Q: What does DFT-r2SCAN give for Ag₃PtY₄ (space group No. 123)?
A: The V/N is 23.1 Å³ per atom.

Task: estimate the Boltzmann equation in the hybrid HSE06 result for BaO₆Te₂ (space group No. 63) (temperature: 300).
Answer: direction-averaged lattice thermal conductivity κ_lat at room temperature from the HSE06 phonon BTE 1.48 W/(m·K), lowest directional lattice thermal conductivity at room temperature from the Boltzmann transport equation with HSE06 0.41 W/(m·K), max-to-min anisotropy ratio of the phonon thermal conductivity at room temperature from HSE06 BTE calculations 5.29, mode-averaged relative phonon linewidth ⟨Γ/ω⟩ (HSE06 + BTE, 300 K) 4.81 % and HSE06 BTE fraction of phonon thermal conductivity arising from intermode tunneling at room temperature 25.53 %

Q: What does perturbation theory (r²SCAN) give for chalcopyrite GaLiTe₂ (space group No. 122)?
A: The electronic contribution to the dielectric constant as entered in AMSET is 6.6.

In experiments on InSb (F-43m), the density is 5.78 g/cm³ (cubic) and the cohesive energy is 2.78 eV per atom (enthalpy of atomisation).
Task: estimate the r²SCAN+rVV10 result for InSb.
Answer: density 5.67 g/cm^3, ΔE vs. competing phases -183 meV atom⁻¹ and E_coh per atom 2.92 eV atom⁻¹

Task: estimate the r²SCAN+DMFT at 600 K with a fixed double counting result for Co₄GaGe₃ (space group No. 146) (remark: with mostly assumed scattering).
Answer: S²σ (paramagnetic, DMFT, T = 600 K) 0.1 μW/(cm K²)

Q: What does phonons alone in PBEsol, at 300 K give for BSi₂Ti₆ (space group No. 189)?
A: The electron mean free path at room temperature is 6.1 nm.

Task: estimate the DFT-HSE06 result for Ga₃N₃OZn (space group No. 1).
Answer: E_form -0.77 eV atom⁻¹

Task: estimate the DFT-r2SCAN result for CaGe₂Ru₂ (space group No. 139).
Answer: E_form -0.56 eV atom⁻¹

Task: estimate the DFT-r2SCAN result for Cu₃InTe₄ (space group No. 115).
Answer: shear modulus of elasticity 15 GPa and Young's modulus of elasticity 41 GPa

Q: What does DFT-r2SCAN give for the (211) Fe₄MnSi₃ surface (space group No. 229)?
A: The surface energy is 2.33 J m⁻².

Q: What does r²SCAN+rVV10 give for CaTe (space group F-43m)?
A: The maximum thickness-extensional electromechanical coupling k_t² is 3.6 %, the maximum longitudinal piezoelectric strain coefficient is 21.52 pC/N, the piezoelectric coefficient e_33 along the direction of its maximum is 0.27 C/m2, the max. clamped-film piezoelectric constant e31,f is 0.31 C/m2, the maximum piezoelectric voltage constant g_33 is 348.2 mV m/N and the (e31,f²/ε)_max is 1.8 GPa.

Task: estimate the r²SCAN+rVV10 result for Li5AsS4Br2 (space group Amm2).
Answer: V/N 20.1 Å³ per atom

Task: estimate the Kwant, on bands from HSE06 with spin-orbit coupling result for CuIn₂LiTe₄ (space group No. 82).
Answer: peak forward tunneling current density 4.14 log₁₀ of A/cm², zero-bias tunneling resistance -5.5 log₁₀ of Ω cm² and tunneling current density at 0.3 V reverse bias 5.5 log₁₀ of A/cm²

Q: What does r²SCAN+rVV10 give for Ag₂KPS₄ (space group No. 121)?
A: The density is 3.90 g/cm^3, the ΔE vs. competing phases is -22 meV atom⁻¹ and the E_coh per atom is 3.47 eV atom⁻¹.

Q: What does r²SCAN+rVV10 give for the (151) surface of Zr2CuGe4 (space group Cmcm)?
A: The E_vac − E_F is 4.36 eV.

Q: What does DFT-r2SCAN give for the (100) Mg₆Pt surface (space group No. 63)?
A: The surface energy is 0.87 J m⁻².

Q: What does DFT-r2SCAN give for the (114) LiNd₂S₃ surface (space group No. 71)?
A: The E_vac − E_F is 2.61 eV.

Task: estimate the r²SCAN+rVV10 result for Cu₂S₃SiTeZn (space group No. 8).
Answer: E_form -0.52 eV atom⁻¹

Task: estimate the r²SCAN+rVV10 result for Mg₂SSe (space group No. 115).
Answer: density 2.74 g/cm^3, ΔE vs. competing phases 48 meV atom⁻¹ and E_coh per atom 3.89 eV atom⁻¹

Q: What does DD-RSH-CAM with spin-orbit coupling give for B₂Cu₂SSe₃ (space group No. 5)?
A: The theoretical smallest vertical gap relative to the band gap E_g, both from DD-RSH-CAM is 0.00 eV.

Task: estimate the G₀W₀@r²SCAN (with r²SCAN's spin-orbit coupling added) result for Mg2SnGeN4 (space group Pmn21).
Answer: theoretical direct bandgap E_g,dir (G0W0 with SOC) 3.09 eV and theoretical G₀W₀+SOC gap difference E_g(direct) − E_g(fundamental) 0.00 eV

Task: estimate the HSE06+D3 result for SnAsSe (space group Pnna).
Answer: theoretical band gap E_g 1.64 eV

Q: What does DFT-r2SCAN give for the (210) AlAs₄In₃ surface (space group No. 215)?
A: The surface energy is 0.86 J m⁻².

Task: estimate the DFT-r2SCAN result for SnTc₂Ti₃ (space group No. 123).
Answer: V/N 16.1 Å³ per atom